Simulation summary

According to HSE, ZrCu5 [F-43m] has a density of states within about 0.2 eV of the Fermi level of 0.431 states/eV per atom. According to r²SCAN+D3(BJ)-ATM, monoclinic ordered MgScMo$_{0.5}$W$_{0.5}$O$_4$ [C2/m] (-1.5% strain applied along the [010] axis) (remark: not the ground state) has a largest spin moment on one atom of 1.630 μB. At the r²SCAN level, orthorhombic Al$_5$GaSb$_6$ [C222] shows a density of 4.395 g/cm³, a mean distance to the nearest neighbour of 2.671 Å, a lattice constant a of 6.176 Å, a lattice constant b of 18.53 Å, a lattice constant c of 6.177 Å and a mean distance from the Sb site to its 4 nearest neighbours of 2.674 Å. According to r²SCAN, tetragonal CGe$_2$Si [P-4m2] (+0.75% strain applied along the [110] axis) has a density of states within about 0.2 eV of the Fermi level of 0.039 states/eV per atom, an energy relative to the unstrained cell of 0.457 meV/atom and a uniaxial stress, positive in tension of 1.219 GPa. According to BLYP, tetragonal ordered Sc$_{0.25}$In$_{0.25}$Al$_{0.5}$N [P-4m2] (at p = 2.5 GPa) has a calculated band gap of 1.91 eV. At the HSE level, chalcopyrite copper aluminium ditelluride (+1.5% biaxial strain parallel to (100)) shows a volume of 28.0 Å³/atom. According to r²SCAN+D3(BJ), A15 Mo$_3$Sn has a density of states within about 0.2 eV of the Fermi level of 0.558 states/eV per atom. According to GGA-PBEsol, tetragonal VZnZr [P4/nmm] (at p = 2.5 GPa) has a volume of 16.0 Å³/atom. At the r²SCAN+rVV10 level, rhombohedral Co$_2$In$_2$Ni [R3m] (remark: doubtful: it includes the strain energy of another functional's geometry) shows an energy of formation of 0.15 eV/atom. At the HSE level, orthorhombic Hf$_2$N$_2$Te [Immm] shows a density of 9.015 g/cm³, a mean distance to the nearest neighbour of 2.291 Å, a lattice constant a of 3.677 Å, a lattice constant b of 4.089 Å, a lattice constant c of 12.56 Å and a mean distance from the Te site to its 4 nearest neighbours of 2.955 Å. According to MACE-MPA-0 (machine-learned potential), rhombohedral BeCd$_2$Te$_8$Zn$_5$ [R3m] has a volume of 30.5 Å³/atom. At the vdW-DF3-opt1 level, NaBiHf2O6 [Imm2] shows a calculated band gap of 2.94 eV.